Calculated properties

Crystal, Symmetry, System, Theory, Result
Nb4Ga2BC, P-3m1, -, r²SCAN, ρ_calc 7.500 g/cc; average nearest-neighbor distance 2.364 angstrom
SrWF6, "Fm-3m, No. 225", input cell with Fm-3m symmetry, PBEsol, ρ_calc 3.871 g/cc; average nearest-neighbor distance 2.019 angstrom; a 8.713 angstrom; minimum pair distance r_min around W sites 1.966 angstrom
Sr2TiPtO6, "P4/mcc, No. 124", -, r²SCAN, ρ_calc 6.979 g/cc; average nearest-neighbor distance 2.094 angstrom; a 5.519 angstrom; unit cell dimension c 8.034 angstrom
CuFe2CoNi, "P4mm, No. 99", -, PBEsol, ρ_calc 8.955 g/cc; average nearest-neighbor distance 2.470 angstrom; a 2.485 angstrom; unit cell dimension c 17.60 angstrom; average Cu-site bond length (12 nearest neighbors) 2.509 angstrom
Ba2IrO6, "Fm-3m, No. 225", +1.5% (110) biaxial strain, r²SCAN, ρ_calc 6.743 g/cc; average nearest-neighbor distance 2.086 angstrom; distance from oxygen to the furthest atom in its first coordination sphere 1.871 angstrom; out-of-plane strain ε⊥ for the (110) orientation -1.334 %
Ge3Si4C3, R3m, -, r²SCAN, ρ_calc 4.061 g/cc; average nearest-neighbor distance 1.991 angstrom; a 3.432 angstrom; unit cell dimension c 44.06 angstrom; mean first-shell distance at the Ge site 2.176 angstrom
ordered Cd0.75Zn0.25S, "R-3m, No. 166", -, r²SCAN, ρ_calc 5.728 g/cc; average nearest-neighbor distance 2.661 angstrom; a 3.781 angstrom; unit cell dimension c 37.29 angstrom; average Cd-site bond length (6 nearest neighbors) 2.712 angstrom
WMo3S4Se2Te2, P3m1, P3m1 order with 4% unlike pairs, r²SCAN+D3(BJ), ρ_calc 6.939 g/cc; average nearest-neighbor distance 2.509 angstrom; a 3.283 angstrom; unit cell dimension c 51.95 angstrom